First-principles data

r²SCAN+rVV10 run on Ge(111), with one H on each top Ge atom, etch step (*Ge)SiHCl2 → *GeH + SiCl2(g) (SiCl2 leaving), 1.25 nm² cell finished: change Δp in the outward component of the cell's electric dipole moment from the starting surface to the activated complex = -0.26 e Å, Hirshfeld charge at the saddle point on the Ge atom taking part in the reaction = 0.08 e, Hirshfeld charge at the saddle point on the Si atom taking part in the reaction = 0.15 e, Hirshfeld charge at the saddle point on the H atom taking part in the reaction = -0.07 e, post-reaction outward dipole of the simulation cell minus that of the pre-reaction surface (any gas-phase product excluded) = 0.15 e Å